{"formula": "Sc₁₁ZrO₁₆", "sg": "I4/mmm, no. 139", "xc": "r2SCAN", "width of the transparency window above the lowest plasmon [eV]": 0.29, "width of the hyperbolic energy window [eV]": 0.01, "CIE 1976 a,b chroma": 60, "L*": 63, "color coordinate a*": 42, "b* color value (+ yellow, − blue)": 42}
{"formula": "KBa5Ru2H12OF", "sg": "P4/m", "xc": "r2SCAN", "V/N [A^3/atom]": 14.6}
{"formula": "YCoWO₆", "sg": "Pna2₁, no. 33", "xc": "r2SCAN+rVV10", "enthalpy of formation [eV per atom]": -2.58}
{"formula": "Ba₆PtGeP(001) slab", "sg": "C2, no. 5", "xc": "r2SCAN", "work function [eV]": 2.51}
{"formula": "ZnInNS", "sg": "Pmn21", "xc": "r2SCAN+rVV10", "V/N [A^3/atom]": 17.2}
{"formula": "Ge2Te3", "sg": "R-3m", "xc": "r2SCAN+rVV10", "enthalpy of formation [eV per atom]": -0.01}
{"formula": "Ni₃ZnAlGe₅(121) slab", "sg": "Immm, no. 71", "case": "no spin", "xc": "PBEsol", "work function [eV]": 4.43}
{"formula": "La₃Ni₂O₇", "sg": "P2₁/m, no. 11", "xc": "r2SCAN+U", "calculated density [g/cm^3]": 7.06}
{"formula": "cubic YOF", "sg": "F-43m, no. 216", "case": "temperature: 300, grain: 20", "xc": "r2SCAN", "phonon thermal conductivity κph in the direction where it is highest, from the Boltzmann equation with r2SCAN at 300 K [W/m·K]": 13.74, "isotope-pure κph at T = 300 K, averaged over directions (BTE, r2SCAN) [W/m·K]": 13.74, "4ph scattering rate Γ_4ph normalised by the total rate for heat-carrying modes at 300 K (BTE with r2SCAN force constants) [%]": 5.0, "phonon mean-free-path at a normalised accumulated thermal conductivity of 0.5 at 300 K (Peierls–Boltzmann equation, r²SCAN) [nm]": 21.9, "phononic thermal conductivity κph parallel to the crystallographic a axis at 300 K from the BTE at the r2SCAN level [W/m·K]": 13.74, "lattice contribution to the thermal conductivity along b at 300 K (Boltzmann transport, r2SCAN meta-GGA) [W/m·K]": 13.74}
{"formula": "CsAuGe₂Cl₆(211) slab", "sg": "Pa-3, no. 205", "xc": "r2SCAN", "γ_surf [J/m^2]": 0.13}
{"formula": "Cu2Nb4O11", "sg": "Cc", "xc": "r2SCAN", "calculated density [g/cm^3]": 5.34, "E_hull (compound itself excluded from the hull) [meV atom⁻¹]": 43, "cohesive energy Ec [eV per atom]": 6.24}
{"formula": "Cu2CoO2(BO3)", "sg": "P21/c", "xc": "r2SCAN+U", "calculated bandgap energy [eV]": 1.19}
{"formula": "BaMg₂BiSb", "sg": "Pnma, no. 62", "case": "wavelength: 980, thickness: 1000, diameter: 20, bias: 1, gap: HSE06, bands: hse06", "xc": "AMSET (on HSE06's bands)", "μn (photodiode) [cm²/(V s)]": 72.9, "photodiode hole mobility μh [cm²/(V s)]": 84.5}
{"formula": "ordered Hf₀.₅Zr₀.₅N", "sg": "R-3m, no. 166", "case": "wavelength: 633, thickness: 10", "xc": "r2SCAN, from the optical spectrum", "Drude plasma frequency [eV]": 3.12}
{"formula": "Zr₅CoSb₃(0001) slab", "sg": "P6₃/mcm, no. 193", "case": "no spin", "xc": "PBEsol", "work function [eV]": 3.42}
{"formula": "BaLu₂ZnO₅", "sg": "Pnma, no. 62", "case": "temperature: 300", "xc": "r2SCAN", "maximum over directions of the r2SCAN lattice thermal conductivity (LTC) at 300 K [W/m·K]": 5.34, "isotope-pure κph at T = 300 K, averaged over directions (BTE, r2SCAN) [W/m·K]": 4.63, "4ph scattering rate Γ_4ph normalised by the total rate for heat-carrying modes at 300 K (BTE with r2SCAN force constants) [%]": 5.5, "phonon mean-free-path at a normalised accumulated thermal conductivity of 0.5 at 300 K (Peierls–Boltzmann equation, r²SCAN) [nm]": 48.3, "phononic thermal conductivity κph parallel to the crystallographic a axis at 300 K from the BTE at the r2SCAN level [W/m·K]": 4.13, "lattice contribution to the thermal conductivity along b at 300 K (Boltzmann transport, r2SCAN meta-GGA) [W/m·K]": 5.34}
{"formula": "ZrTa3S8", "sg": "Pmma", "xc": "r2SCAN, for the best-conducting or the mean polarisation", "energy of the lowest-lying plasmon mode for the most conducting or the mean polarization [eV]": 1.07}
{"formula": "CrF₂", "sg": "P4₂/mnm, no. 136", "xc": "r2SCAN+U", "compression modulus [GPa]": 51}
{"formula": "PdSi₆₄", "sg": "P-43m, no. 215", "xc": "r2SCAN", "magnetization M [μB/atom]": 0.00}
{"formula": "KRaHgAs", "sg": "F-43m, no. 216", "xc": "HSE06", "calculated bandgap energy [eV]": 1.17}
{"formula": "SrThOs₄Si₄", "sg": "P4/mmm, no. 123", "xc": "Meep, on r2SCAN", "image contrast of the mask's dense lines [%]": 95.6, "mask ΔBF between two pitches [nm]": 5.8}
{"formula": "Ba3Al6Si2O16", "sg": "P1", "xc": "HSE06", "BTE-calculated a-axis lattice thermal conductivity κL at T = 300 K at the HSE06 level [W/m·K]": 2.06, "κL along b at 300 K (BTE, HSE06) [W/m·K]": 1.67, "lattice thermal conductivity along the c axis at 300 K (BTE, HSE06) [W/m·K]": 1.47, "Λ at κ_cum/κL = 0.5 (HSE06 phonon BTE, 300 K) [nm]": 6.5, "HSE06-BTE average κ_lat at 300 K with no isotope scattering [W/m·K]": 1.74, "four-phonon scattering fraction for heat-carrying phonons at 300 K (BTE, HSE06) [%]": 10.5}
{"formula": "TaVO4", "sg": "Cmmm", "xc": "r2SCAN+U", "compression modulus [GPa]": 227}
{"formula": "Co₃Ni₄CuSi₁₆(10-17) slab", "sg": "R-3m, no. 166", "case": "no spin", "xc": "r2SCAN", "γ_surf [J/m^2]": 1.49}